According to TPSS, Lu substituting for La in LiLa2FeO6 in R-3 (25% Lu) (remark: not the ground state) has a total magnetic moment per cell of 6 Bohr magnetons and a highest spin magnetic moment among all atomic sites of 2.313 Bohr magnetons.

According to HSE06, Au substituting for Mg (site 1 of 2) in clinopyroxene MgGeO3 in C2/c (1 in 8) has a computed HOMO-LUMO gap of 1.962 eV, a total magnetic moment per cell of 1 Bohr magnetons and a highest spin magnetic moment among all atomic sites of 0.584 Bohr magnetons.

According to mBEEF, a neutral Co-on-Fe antisite in FeCo2Ga in P4/mmm (32-atom cell) has an average DOS within approximately ±0.4 eV of the Fermi level of 0.456 states/eV per atom, a spin polarization near the Fermi level of -14.39 %, a total magnetic moment per cell of 41.32 Bohr magnetons and a highest spin magnetic moment among all atomic sites of 2.908 Bohr magnetons.

According to LDA, PdPt$_{2}$B (100) in Cmcm, orthorhombic (6.7 Å thick layer) (remark: doubtful) has an average DOS within approximately ±0.2 eV of the Fermi level of 0.443 states/eV per atom.

According to r²SCAN, Cu$_{4}$Pt$_{7}$ in P$\bar{1}$, triclinic has a unit-cell parameter a of 4.673 Å, a lattice constant b of 4.717 Å and a cell length c of 7.167 Å.

At the r²SCAN level, VTi$_{3}$C$_{2}$Sb$_{2}$ (11$\bar{2}$0) in P3m1, trigonal (4.8 Å thick layer) shows a surface energy per unit area of 1.76 J/m^2.

At the revTPSS level, Te on the vanadium site in scheelite-type yttrium vanadate in I4$_{1}$/a, tetragonal (site fraction 1/4) shows a total magnetic moment per cell of 1 Bohr magnetons and a highest spin magnetic moment among all atomic sites of 0.195 Bohr magnetons.

At the r2SCAN+D3(BJ)-ATM level, Ge substituting for P (site 1 of 3) in In3Ga2P5 in C2 (1 in 15) shows a substitution energy of 1.81 eV.

At the PET-MAD-S 1.6 (machine-learned potential) level, Mo$_{2}$O$_{2}$I$_{7}$Cl in P1, triclinic (remark: doubtful: it includes the strain energy of another functional's geometry) shows a ΔH$_{mix}$ relative to MoOCl$_{4}$ (I4) and MoOI$_{4}$ (I4) of 3.446 meV/atom.

According to MS0, RuSeTe (001) in P2$_{1}$3, cubic (9.2 Å thick layer) (remark: doubtful: it includes the strain energy of another functional's geometry) has a surface energy per unit area of 0.98 J/m^2.

At the r²SCAN level, the (110) surface of WO2 in Fm-3m (8.6 Å film) shows an average DOS within approximately ±0.2 eV of the Fermi level of 0.910 states/eV per atom.

According to r²SCAN, ZnPd$_{2}$Mg$_{6}$ in P$\bar{3}$m1, trigonal has an atomic volume of 17.8 Å^3/atom.

According to vdW-DF, the (11-20) surface of Zn5Se3Te2 in R3m (4.1 Å film) has a computed minimum direct energy gap of 2.829 eV.

According to r²SCAN, Cl substituting for Se in CaLa2Se4 in I-42d (1 in 16) has a substitution energy of 0.34 eV.

At the PBEsol level, Ga$_{4}$Pt$_{2}$Y$_{3}$ in C2/m, monoclinic shows an atomic volume of 19.5 Å^3/atom.

At the PBEsol level, Zr$_{4}$ScN$_{4}$ (001) in I4/m, tetragonal (9.1 Å thick layer) shows an electron work function of 2.73 eV.

According to HSE06, Sn on the Ga site in Al$_{5}$GaSb$_{6}$ in R3, rhombohedral (site fraction 1/4) (remark: doubtful: it includes the strain energy of another functional's geometry) has a substitution energy of 1.30 eV.

At the PET-OMat-S (machine-learned potential) level, Mg5S3Te2 in Immm shows an E$_{f}$ of -1.12 eV per atom.

According to HSE06, a sheet of MnPt2Se6 in C2/m (1 layer) has a highest spin magnetic moment among all atomic sites of 3.692 Bohr magnetons.

According to PBEsol, the (110) surface of BaAg3Sb2 in C2/m (13.2 Å film) has an electron work function of 3.52 eV.

According to PBEsol, a neutral S vacancy in hafnium(IV) sulfide in Fd$\bar{3}$m, cubic (supercell of 24 atoms, under sulfur-rich conditions) has a formation enthalpy of 3.40 eV.

At the N12-SX level, F on the O site (next to 1 Ti) in Ti$_{2}$ZrBa$_{3}$O$_{9}$ in Amm2, orthorhombic (site fraction 1/18) shows a computed largest eigenvalue gap in the neighborhood of the Fermi level of 3.411 eV and a computed HOMO-LUMO gap of 0.000 eV.

At the HSE06 level, Ni$_{2}$YbGe$_{2}$ (100) in I4/mmm, tetragonal (6.0 Å thick layer) (remark: doubtful) shows an average DOS within approximately ±0.2 eV of the Fermi level of 0.429 states/eV per atom.

According to PBEsol, Al$_{2}$Co$_{5}$Ti$_{3}$ in P4/mmm, tetragonal has an average DOS within approximately ±0.2 eV of the Fermi level of 0.708 states/eV per atom, a spin polarization near the Fermi level of 16.60 %, a Voigt–Reuss–Hill shear modulus of 79.34 GPa, a Young's modulus (Voigt–Reuss–Hill average) of 208.1 GPa, an elastic constant C$_{11}$ of 250.5 GPa and an elastic constant C$_{12}$ of 168.3 GPa.